Calculated properties

When cubic TiFeRuGe (F-43m) is calculated with r2SCAN, the shear modulus μ is 129 GPa and the Young's modulus is 328 GPa.
When rhombohedral TlMn₃GaO₈ (R-3m) is calculated with r2SCAN+rVV10, the shear modulus μ is 34 GPa and the Young's modulus is 88 GPa.
When cubic LiRhAl₂ (Fm-3m) is calculated with PBE, the shear modulus μ is 59 GPa and the Young's modulus is 153 GPa.
When NiMnAl2O6 (R3) is calculated with r2SCAN+U, the shear modulus μ is 135 GPa and the Young's modulus is 339 GPa.
We ran r2SCAN on orthorhombic TiAu₂ (Immm) and found that its shear modulus μ is 49 GPa and its Young's modulus is 135 GPa.
We ran r2SCAN+rVV10 on monoclinic Tl₂HgO₂ (P2₁/c) and found that its shear modulus μ is 11.6 GPa and its Young's modulus is 30.5 GPa.
When orthorhombic Sc₆Co₂Sn (Immm) is calculated with PBE, the shear modulus μ is 38 GPa and the Young's modulus is 98 GPa.
We ran r2SCAN+rVV10 on chalcopyrite AgAlS2 (I-42d) and found that its shear modulus μ is 19 GPa and its Young's modulus is 52 GPa.
When YMn3Al4O12 (Im-3) is calculated with r2SCAN+U, the shear modulus μ is 149 GPa and the Young's modulus is 368 GPa.
When tetragonal DyNi₂Si₂ (I4/mmm) is calculated with PBE, the shear modulus μ is 71 GPa and the Young's modulus is 182 GPa.
When orthorhombic Re₂O₅F (Cmmm) is calculated with r2SCAN, the shear modulus μ is 111.5 GPa and the Young's modulus is 289 GPa.
We ran r2SCAN on tetragonal La₃Ni₂Si₂B₁₂ (I4/mmm) and found that its shear modulus μ is 114.7 GPa and its Young's modulus is 278 GPa.